Within r2SCAN+rVV10, the perovskite phase of CaTiO3 ((001) film at +3% biaxial strain, space group Pmn21) (remark: not checked against measurements) is found to have an ECoN(Ti) of 5.3, a maximum titanium offset with respect to its site in the ideal structure of 0.18 Å and a maximum oxygen offset with respect to its site in the ideal structure of 0.45 Å.
rutile TiO2 with 2 Ti replaced by Er and 1 oxygen vacancy in a supercell of 12 formula units (most stable of the arrangements considered, mechanically free, symmetry Pm) was studied in r2SCAN+rVV10 (remark: not checked against measurements; the rutile cell can't hold a distortion that may lower it; its symmetry isn't settled), where its ECoN(Ti) equals 5.1, its maximum titanium offset with respect to its site in the ideal structure equals 0.42 Å and its maximum oxygen offset with respect to its site in the ideal structure equals 0.30 Å.
the perovskite phase of CaTiO3 ((001)-oriented film, in-plane lattice constants fixed to those of LaNiO3, space group P21/m) was studied in r2SCAN+rVV10 (remark: not checked against measurements), where its ECoN(Ti) equals 6, its maximum titanium offset with respect to its site in the ideal structure equals 0.00 Å and its maximum oxygen offset with respect to its site in the ideal structure equals 0.44 Å.
polar orthorhombic (Pca21) ZrO2 with Ti on 6.25% of the cation sites (clamped to the polar phase's (001) plane at +2% biaxial strain, in its own lowest orientation, one quasi-random Zr30Ti2O64 cell) was studied in r2SCAN+rVV10, where its ECN of Ti equals 5.4, its average first-shell bond length of Ti equals 1.978 Å, its ECN of Zr equals 6.5, its average first-shell bond length of Zr equals 2.146 Å, its ECN of O equals 3.2 and its average first-shell bond length of O equals 2.132 Å.